We ran r2SCAN+rVV10 on the point defect Se_Te^0 (site 3 of 3) in ordered W0.25Mo0.75Se1.25Te0.75 in Pm (vs. pure elements, 24 atoms/cell) and found that its defect formation energy is -0.73 eV.
When the point defect Va_Sr^0 in Sr2Pt3InGe4 in P-4m2 (vs. pure elements, 30 atoms/cell) is calculated with PET-OMAD-S (machine-learned potential), the defect formation energy is 3.53 eV.
When the point defect Va_As^0 (site 2 of 2) in ordered AlAs0.5Sb0.5 in P3m1 (vs. pure elements, 32 atoms/cell) is calculated with HSE06 hybrid DFT (remark: doubtful: it includes the strain energy of another functional's geometry), the defect formation energy is 4.36 eV.
When a neutral Ga vacancy (site 3 of 5) in InGa5AlSb7 in Cm (28-atom cell, from the pure elements) is calculated with MACE-MPA-0 (machine-learned potential), the defect formation energy is 1.35 eV.
When the point defect Pd_Au^0 (7-fold site) in Ba6PdAu2Ag in R3 (vs. pure elements, 30 atoms/cell) is calculated with r2SCAN meta-GGA, the defect formation energy is 0.44 eV.
When the point defect Va_Sn^0 in a sheet of LiSnBr3 (vs. pure elements, 20 atoms/cell) is calculated with MACE-MPA-0+D3(BJ) (machine-learned potential), the defect formation energy is 1.99 eV.
When a neutral Ti interstitial in ZrTi3O8 in P-4m2 (48-atom cell, from the pure elements) is calculated with r2SCAN+D3(BJ)-ATM (remark: doubtful), the defect formation energy is -0.04 eV.
When the point defect C_i^0 in YAuGa6 in P4/mmm (vs. pure elements, 32 atoms/cell) is calculated with TM (remark: doubtful: it includes the strain energy of another functional's geometry), the defect formation energy is 4.75 eV.
When the point defect Va_Zn^0 (4-fold site) in La2AgZn3Ga4 in P-4m2 (vs. pure elements, 30 atoms/cell) is calculated with DFT (PBEsol), the defect formation energy is 1.75 eV.
When a neutral Cu vacancy (next to 6 Al, 4 Cu and 2 Ni) in NiCu5Al4 in Cm (30-atom cell, from the pure elements) is calculated with HSE06 hybrid DFT (remark: doubtful: it includes the strain energy of another functional's geometry), the defect formation energy is 0.89 eV.
When the point defect Va_Sc^0 in ScAl2Si in I-4m2 (vs. pure elements, 36 atoms/cell) is calculated with r2SCAN meta-GGA (remark: doubtful), the defect formation energy is 2.19 eV.
When a neutral H interstitial in La4As2SbBi in P2/m (32-atom cell, from the pure elements) is calculated with r2SCAN+SOC (remark: doubtful: it includes the strain energy of another functional's geometry), the defect formation energy is 0.44 eV.
We ran PET-OMat-S+D3(BJ) (machine-learned potential) on the point defect In_Al^0 (site 1 of 3) in ordered In0.2Ga0.2Al0.6N in Imm2 (vs. pure elements, 50 atoms/cell) and found that its defect formation energy is 3.24 eV.
We ran GAM on the point defect Va_Bi^0 (12-fold site) in Ba2GeBi5 in I4mm (vs. pure elements, 32 atoms/cell) (remark: doubtful: it includes the strain energy of another functional's geometry) and found that its defect formation energy is 0.34 eV.
We ran r2SCAN+SOC on the point defect Va_Zn^0 in ScHfRhZn in F-43m (vs. pure elements, 32 atoms/cell) (remark: doubtful: it includes the strain energy of another functional's geometry) and found that its defect formation energy is 0.99 eV.
We ran r2SCAN meta-GGA on the point defect H_i^0 in AgSnSb in F-43m (vs. pure elements, 24 atoms/cell) and found that its defect formation energy is 1.07 eV.
When the point defect Va_Pt^0 (next to 5 Ni and 7 Pt) in Pt7Ni5 in P2/m (supercell of 24 atoms, under platinum-rich conditions) is calculated with DFT (PBEsol) (remark: doubtful: it relaxed to a cell whose proportions differ from the given one's by over 8%), the defect formation energy is 1.48 eV.
When the point defect Va_Te^0 (site 3 of 8) in ordered HgS0.1Se0.1Te0.8 in P1 (vs. pure elements, 40 atoms/cell) is calculated with SevenNet-l3i5 (machine-learned potential), the defect formation energy is 1.08 eV.
We ran r2SCAN meta-GGA on the point defect Se_i^0 in Mg2Cd4S3Se3 in P3m1 (vs. pure elements, 36 atoms/cell) and found that its defect formation energy is 1.63 eV.
When the point defect Va_Sc^0 (site 2 of 2) in Sc2SbS in R3m (vs. pure elements, 28 atoms/cell) is calculated with r2SCAN meta-GGA, the defect formation energy is 2.40 eV.
We ran SevenNet-l3i5 (machine-learned potential) on the point defect Va_Br^0 (site 1 of 2) in Cs2IrClBr5 in I4mm (vs. pure elements, 36 atoms/cell) and found that its defect formation energy is 1.28 eV.
We ran r2SCAN meta-GGA on the point defect Va_Au^0 (site 5 of 5) in Mg3Au12In in P4/mmm (vs. pure elements, 32 atoms/cell) and found that its defect formation energy is 0.32 eV.
When the point defect Va_Ni^0 in Mg2Ni3In in P6_3/mmc (vs. pure elements, 36 atoms/cell) is calculated with DFT (PBEsol), the defect formation energy is 1.14 eV.
When the point defect Va_Mo^0 in TaWMo2 in P4/mmm (vs. pure elements, 32 atoms/cell) is calculated with DFT (PBEsol), the defect formation energy is 3.89 eV.
When a neutral Al vacancy (8-fold site) in NbNi2Al3 in P4/mmm (24-atom cell, from the pure elements) is calculated with MACE-MPA-0 (machine-learned potential), the defect formation energy is 2.47 eV.
We ran r2SCAN+rVV10 on the point defect Va_Cr^0 in RbLiCrO4 in P31c (vs. pure elements, 42 atoms/cell) (remark: doubtful: it includes the strain energy of another functional's geometry) and found that its defect formation energy is 14.86 eV.
When the point defect Va_Nb^0 (site 1 of 5) in TaNb14Mo in P4/mmm (vs. pure elements, 32 atoms/cell) is calculated with SevenNet-l3i5 (machine-learned potential), the defect formation energy is 2.89 eV.
We ran BEEF-vdW on a neutral Pu vacancy (15-fold site) in PuB2C in R-3m (24-atom cell, from the pure elements) (remark: doubtful: it includes the strain energy of another functional's geometry) and found that its defect formation energy is 4.75 eV.
When the point defect Va_Al^0 (12-fold site) in Ti2CoAl2 in I4mm (vs. pure elements, 25 atoms/cell) is calculated with PET-OMat-S (machine-learned potential), the defect formation energy is 2.50 eV.
When the point defect Va_O^0 (site 1 of 4) in CoP2O7 in C2 (vs. pure elements, 30 atoms/cell) is calculated with r2SCAN meta-GGA, the defect formation energy is 0.01 eV.
We ran HSE06 hybrid DFT on the point defect Va_Pb^0 in PbHfO3 in Ima2 (vs. pure elements, 30 atoms/cell) (remark: doubtful: it includes the strain energy of another functional's geometry) and found that its defect formation energy is 3.93 eV.
We ran r2SCAN meta-GGA on the point defect Ga_i^0 in GaBP2 in Pmc2_1 (vs. pure elements, 32 atoms/cell) and found that its defect formation energy is 3.93 eV.